Simulation summary

compound; case; method; remark; energy of the adsorbed products relative to the separated reactants [eV]
OH-terminated amorphous Al2O3 (7.2 OH nm⁻²); "reaction O-H* + MoO2Cl2 → O-MoO2Cl* + HCl at a full inhibitor layer of butylamine (bound by BuNH2 + OH* → C4H10N* + H2O; 3.6 per nm²), less one molecule per cell,, surface cell area 1.11 nm²"; optB88-vdW//r²SCAN+rVV10; "not checked against measurements; one patch of a glass that a learned potential made; the slab has a lower form"; -1.08